We ran MACE-MPA-0 (machine-learned potential) on In3AlO6 (space group R-3) and found that its C44 is 66.50 GPa, its Hill-averaged Poisson ratio is 0.310, its isotropic aggregate V_P is 6.270 km s⁻¹, its isotropic aggregate V_S is 3.293 km s⁻¹ and its θ_D from elastic constants is 475.7 K.

When SnC5Si2 (space group I-4) is calculated with PET-OMAD-S (machine-learned potential), the C44 is 210.9 GPa, the Hill-averaged Poisson ratio is 0.203, the empirically estimated Vickers hardness is 24.73 GPa, the isotropic aggregate V_P is 9.586 km s⁻¹, the isotropic aggregate V_S is 5.850 km s⁻¹ and the θ_D from elastic constants is 887.2 K.

When Sn2ZrS5Se (space group No. 156) is calculated with MACE-MPA-0+D3(BJ) (machine-learned potential), the C44 is 12.47 GPa and the Hill-averaged Poisson ratio is 0.200.

When AlLa2Mg (space group No. 225) is calculated with PBEsol, the C44 is 43.22 GPa, the Hill-averaged Poisson ratio is 0.251, the isotropic aggregate V_P is 4.020 km s⁻¹, the isotropic aggregate V_S is 2.317 km s⁻¹ and the θ_D from elastic constants is 252.9 K.

We ran PBEsol on SnHfLaNaO6 (space group No. 146) and found that its C44 is 58.43 GPa, its highest Gamma-point phonon wavenumber of the calculated cell is 770.7 cm⁻¹, its NaLaSn2O6–NaLaHf2O6 mixing energy (R3 endmembers as reference) is -10.86 meV per atom, its Hill-averaged Poisson ratio is 0.305, its isotropic aggregate V_P is 5.779 km s⁻¹ and its isotropic aggregate V_S is 3.060 km s⁻¹.

When ordered In1.5Al0.5Se3 (space group No. 146) is calculated with MACE-MPA-0 (machine-learned potential), the C44 is 8.13 GPa, the Hill-averaged Poisson ratio is 0.402, the isotropic aggregate V_P is 3.634 km s⁻¹, the isotropic aggregate V_S is 1.470 km s⁻¹ and the θ_D from elastic constants is 169.5 K.

We ran MACE-MPA-0 (machine-learned potential) on LaYSbO2 (space group I4mm) and found that its C44 is 11.12 GPa, its Hill-averaged Poisson ratio is 0.363, its isotropic aggregate V_P is 4.192 km s⁻¹, its isotropic aggregate V_S is 1.941 km s⁻¹ and its θ_D from elastic constants is 234.8 K.

When ZnAlGaSe4 (space group I-4) is calculated with PET-OMAD-S (machine-learned potential), the C44 is 35.97 GPa, the highest Gamma-point phonon wavenumber of the calculated cell is 365.3 cm⁻¹, the ZnAl2Se4–ZnGa2Se4 mixing energy (I-4 endmembers as reference) is 2.032 meV per atom, the Hill-averaged Poisson ratio is 0.238, the isotropic aggregate V_P is 3.960 km s⁻¹ and the isotropic aggregate V_S is 2.322 km s⁻¹.

When In3AuAs4 (space group I-42m) is calculated with PET-OMAD-S (machine-learned potential), the C44 is 8.72 GPa, the Hill-averaged Poisson ratio is 0.445, the isotropic aggregate V_P is 3.200 km s⁻¹, the isotropic aggregate V_S is 1.008 km s⁻¹ and the θ_D from elastic constants is 113.8 K.

When SnPtMg (space group No. 216) is calculated with PBEsol+SOC, the C44 is 36.25 GPa, the Hill-averaged Poisson ratio is 0.346, the isotropic aggregate V_P is 4.042 km s⁻¹, the isotropic aggregate V_S is 1.961 km s⁻¹ and the θ_D from elastic constants is 239.5 K.

We ran PET-OMAD-S (machine-learned potential) on RhLiS2 (space group No. 164) and found that its C44 is 21.84 GPa, its Hill-averaged Poisson ratio is 0.298, its isotropic aggregate V_P is 5.005 km s⁻¹, its isotropic aggregate V_S is 2.685 km s⁻¹ and its θ_D from elastic constants is 359.3 K.

We ran MACE-MPA-0 (machine-learned potential) on Sc2CSb (space group No. 194) and found that its C44 is 47.29 GPa, its Hill-averaged Poisson ratio is 0.247, its isotropic aggregate V_P is 5.674 km s⁻¹, its isotropic aggregate V_S is 3.287 km s⁻¹ and its θ_D from elastic constants is 412.3 K.

When Hg6S3SeTe2 (space group No. 156) is calculated with PBEsol, the C44 is 12.11 GPa, the Hill-averaged Poisson ratio is 0.370, the isotropic aggregate V_P is 2.961 km s⁻¹, the isotropic aggregate V_S is 1.347 km s⁻¹ and the θ_D from elastic constants is 147.4 K.

We ran PET-OMAD-S (machine-learned potential) on ordered Mg0.5Cd0.5O (space group No. 122) and found that its C44 is 46.55 GPa, its Hill-averaged Poisson ratio is 0.373, its isotropic aggregate V_P is 5.474 km s⁻¹, its isotropic aggregate V_S is 2.464 km s⁻¹ and its θ_D from elastic constants is 344.3 K.

We ran PET-OMat-S (machine-learned potential) on HfSr2S4 (space group No. 139) and found that its C44 is 22.18 GPa, its Hill-averaged Poisson ratio is 0.296, its isotropic aggregate V_P is 4.757 km s⁻¹, its isotropic aggregate V_S is 2.559 km s⁻¹ and its θ_D from elastic constants is 286.9 K.

We ran SevenNet-0 (machine-learned potential) on ZrFe4Si3 (space group No. 123) and found that its C44 is 74.69 GPa, its Hill-averaged Poisson ratio is 0.378, its isotropic aggregate V_P is 7.180 km s⁻¹, its isotropic aggregate V_S is 3.183 km s⁻¹ and its θ_D from elastic constants is 468.4 K.

When BaMgAuAg (space group R3m) is calculated with MACE-MPA-0 (machine-learned potential), the C44 is 13.97 GPa, the Hill-averaged Poisson ratio is 0.270, the isotropic aggregate V_P is 2.813 km s⁻¹, the isotropic aggregate V_S is 1.579 km s⁻¹ and the θ_D from elastic constants is 171.2 K.

We ran SevenNet-l3i5 (machine-learned potential) on IrCsSe2 (space group No. 160) and found that its C44 is 19.18 GPa, its Hill-averaged Poisson ratio is 0.328, its isotropic aggregate V_P is 3.458 km s⁻¹, its isotropic aggregate V_S is 1.748 km s⁻¹ and its θ_D from elastic constants is 195.2 K.

When Co2RuV (space group No. 123) is calculated with PET-OMat-S (machine-learned potential), the C44 is 184.6 GPa, the Hill-averaged Poisson ratio is 0.257, the isotropic aggregate V_P is 6.636 km s⁻¹, the isotropic aggregate V_S is 3.796 km s⁻¹ and the θ_D from elastic constants is 551.4 K.

We ran PBEsol on CdHgZn2Se4 (space group R3m) and found that its C44 is 17.10 GPa, its Hill-averaged Poisson ratio is 0.346, its isotropic aggregate V_P is 3.639 km s⁻¹, its isotropic aggregate V_S is 1.767 km s⁻¹ and its θ_D from elastic constants is 201.3 K.

We ran HSE06 on YLaPdCu (space group F-43m) and found that its C44 is 16.58 GPa, its Hill-averaged Poisson ratio is 0.362, its isotropic aggregate V_P is 3.706 km s⁻¹, its isotropic aggregate V_S is 1.726 km s⁻¹ and its θ_D from elastic constants is 202.6 K.

We ran PET-OMat-S+D3(BJ) (machine-learned potential) on ordered In0.25Ga0.25Al0.5Sb (space group No. 111) and found that its C44 is 32.94 GPa, its Hill-averaged Poisson ratio is 0.282, its empirically estimated Vickers hardness is 3.727 GPa, its isotropic aggregate V_P is 4.054 km s⁻¹, its isotropic aggregate V_S is 2.233 km s⁻¹ and its θ_D from elastic constants is 237.3 K.

We ran PET-MAD-S 1.6 (machine-learned potential) on Ag2KSbCl6 (space group No. 148) and found that its C44 is 5.02 GPa, its Hill-averaged Poisson ratio is 0.330, its isotropic aggregate V_P is 2.632 km s⁻¹, its isotropic aggregate V_S is 1.325 km s⁻¹ and its θ_D from elastic constants is 141.9 K.

We ran PET-OMat-S (machine-learned potential) on Ga3MgCa (space group No. 119) and found that its C44 is 31.60 GPa, its Hill-averaged Poisson ratio is 0.247, its isotropic aggregate V_P is 4.526 km s⁻¹, its isotropic aggregate V_S is 2.624 km s⁻¹ and its θ_D from elastic constants is 312.7 K.